Computed values

Calculations on SnMg2SiAs4 (No. 121) with r²SCAN yield a ρ of 4.062 g/cm3, an average nearest-neighbour interatomic distance of 2.459 Å, a unit cell dimension a of 5.769 Å, a c-axis length of 12.16 Å and a mean Mg-site bond distance (CN = 4) of 2.582 Å.
With optPBE-vdW, we obtain for Hg3Zn5S6Se2 (P3m1) (-0.8% biaxial strain in the (0001) plane) a volume of 23.4 A^3/atom.
Calculations on Cr2Te2BrI (No. 25) (AFM stacking of FM (110) layers) with r²SCAN+rVV10 yield a volume of 28.3 A^3/atom.
Calculations on InCo4Sc5 (No. 123) with HSE03 yield a density of states within about 0.2 eV of the Fermi energy of 0.329 states/eV per atom, a spin polarization near EF of 1.17 % and a largest on-site spin moment of 1.659 Bohr magnetons.
Calculations on CaS2C2O6F6 (No. 148) (biaxially strained by +1.2% in the (0001) plane) with GW (G₀W₀@HSE06) yield a calculated direct gap Eg,dir of 10.78 eV.
Calculations on LaCa3Te4 (No. 65) with PET-OMAD-S (machine-learned potential) yield a volume of 31.5 A^3/atom.
Calculations on KSbI4 (No. 12) (biaxially strained by +0.75% in the (100) plane) with HSE06+D3 yield a calculated direct gap Eg,dir of 2.204 eV, a strain energy of 0.311 meV atom⁻¹ and a mean in-plane stress σ∥ (positive = tensile) of 0.158 GPa.
With r²SCAN, we obtain for CSi5 (No. 155) a calculated direct gap Eg,dir of 1.056 eV.
Calculations on Cu7Fe (No. 225) (at the lattice parameters of FeIr7) with PBEsol yield a density of states within about 0.2 eV of the Fermi energy of 0.998 states/eV per atom, a spin polarization near EF of -65.07 % and a largest on-site spin moment of 2.851 Bohr magnetons.
Calculations on Ti3B2O (C2/m) with r²SCAN yield an E_f of -1.35 eV per atom.
Calculations on La4CoBiSb (Amm2) (+1.5% uniaxial strain along [100]) with HSE06 yield a density of states within about 0.2 eV of the Fermi energy of 0.520 states/eV per atom, a strain energy of 1.772 meV atom⁻¹ and a uniaxial normal stress (compression negative) of 1.189 GPa.
With PBEsol, we obtain for PtPd4S (No. 12) a volume of 14.5 A^3/atom.
Calculations on AlScLa2O6 (No. 187) with SevenNet-0 (machine-learned potential) yield a C11 of 153.4 GPa, a C12 of 104.7 GPa, a C13 of 50.44 GPa, a C33 of 314.4 GPa and a C44 of -148.2 GPa.
With HSE06, we obtain for AgPdRhZr (No. 47) (remark: doubtful: it includes the strain energy of another functional's geometry) an E_f of -0.69 eV per atom.
With LDA, we obtain for an isolated sheet of ScSb3Se4Te2 (+1% in-plane uniaxial strain perpendicular to the shortest lattice vector) a conduction-band effective mass of 0.18 m₀.
With rVV10, we obtain for C2H6Zn (No. 14) (P = 2 GPa) (remark: doubtful: it relaxed to a cell whose proportions differ from the given one's by over 8%) a conduction-band effective mass of 1.20 m₀.
Calculations on CuAg6 (No. 148) with r²SCAN yield a unit cell dimension a of 7.566 Å, a c-axis length of 6.994 Å, a ρ of 10.21 g/cm3 and an average nearest-neighbour interatomic distance of 2.793 Å.
With optB86b-vdW, we obtain for Al5Cu3 (No. 12) (P = 16 GPa) a density of states within about 0.2 eV of the Fermi energy of 0.309 states/eV per atom.
With HISS, we obtain for Mo3C2 (No. 63) a density of states within about 0.2 eV of the Fermi energy of 0.272 states/eV per atom.
Calculations on In2Co2Ir2FeMn (No. 115) with PET-OMat-S (machine-learned potential) (remark: without LO-TO splitting) yield a highest-frequency Γ mode without LO–TO splitting of 231 cm^-1.
With LDA, we obtain for VZrS2Se2 (No. 164) (biaxially strained by +2% in the (0001) plane) a magnetic moment per atom of 0.17 μ_B/atom.
Calculations on SnCd2PbS4 (No. 47) with HSE06 yield a density of states within about 0.2 eV of the Fermi energy of 0.106 states/eV per atom.
Calculations on FeTeCl7 (P1) with r²SCAN yield a calculated E_gap of 1.93 eV.
Calculations on Al2Rh2Si (No. 164) with MACE-MPA-0 (machine-learned potential) yield a C44 of 94.49 GPa, a Poisson's ratio (Voigt–Reuss–Hill average) of 0.318, a longitudinal sound speed in the polycrystalline material of 6.586 km/s, an isotropic aggregate VS of 3.405 km/s and a θD from elastic constants of 459.0 K.